First-principles data

When Ge2SeCTe5 in P3m1 is calculated with PBE, the calculated bandgap is 0.00 eV.